Calculated properties

* Ruddlesden-Popper Ba2SnO4 in I4/mmm, +1.6% biaxial strain in the (001) plane, other dimensions held: DFT (PBEsol) strain energy per atom 6.055 meV/atom, ⟨σ$_∥$⟩ (tension positive) 3.579 GPa